* α-quartz SiO2 [P3221], V_Si–H_i, charge -2, spin 1/2, about C1 symmetry, nucleus: O with 1 H at 1.40 Å and 1 Si at 1.55 Å, 2.77 Å from the atom with the most spin: r²SCAN on HSE06 geometries (remark: in a test radical the isotropic part was over 25% off the all-electron value) ¹⁷O hyperfine coupling (Axx + Ayy + Azz)/3 -7.93 MHz, anisotropic ¹⁷O hyperfine coupling constant b (A∥ = a + 2b) -4.60 MHz
* monoclinic HfO2 [P21/c], N on O's site next to N on O's site, charge +3, spin 1/2, on the O site with 3 Hf at a mean 2.08 Å and the O site with 3 Hf at a mean 2.08 Å, about C1 symmetry, nucleus: O with 4 Hf at 2.14 to 2.26 Å, 2.98 Å from the atom with the most spin: r²SCAN on HSE06 geometries (remark: in a test radical the isotropic part was over 25% off the all-electron value) ¹⁷O hyperfine coupling (Axx + Ayy + Azz)/3 -3.76 MHz, anisotropic ¹⁷O hyperfine coupling constant b (A∥ = a + 2b) -2.45 MHz